A neutral Mo vacancy in MoCr2Si6 (space group C222) (36-atom cell, from the pure elements) was studied in PET-OMat-S (machine-learned potential), where its formation enthalpy equals 2.82 eV. The (11$\bar{2}$0) facet of trigonal AsGaInP (space group P3m1) (d$_{slab}$ = 8.1 Å) was studied in HSEsol, where its calculated minimum direct energy gap equals 2.147 eV. The (100) surface of CaPd2Ge2 (space group I4/mmm) (8.7 Å film) was studied in DFT-PBE, where its workfunction equals 4.03 eV. The (010) surface of GeSiO4 (space group Cmmm) (12.4 Å film) was studied in PBE+D3, where its ionization energy equals 7.78 eV. Within DFT-PBEsol, V$_\text{Ta}^{0}$ (site 1 of 2) in monoclinic HfO$_8$Ta$_2$Zr (space group Pm) (cell size N$_{atoms}$ = 24) is found to have a density of states N(E) averaged over approximately E$_F$ ± 0.4 eV of 0.321 states/eV per atom. The (010) facet of příbramite (CuSbSe$_2$) (d$_{slab}$ = 10.1 Å) was studied in DFT-HSE06, where its calculated E$_{gap}$ equals 1.16 eV. In experiments on bulk CuSbSe2 (Pnma), the optical gap is 1.05 eV. W substituting for Zr (site 2 of 2) in HfZr2TiN4 (space group P2/m) (1 in 8) was studied in DFT-r2SCAN, where its density of states N(E) averaged over approximately E$_F$ ± 0.4 eV equals 0.348 states/eV per atom. rhombohedral C$_4$Hf$_3$Nb (space group R$\bar{3}$m) was studied in PET-OMat-S (machine-learned potential), where its E$_f$ equals -0.90 eV per atom.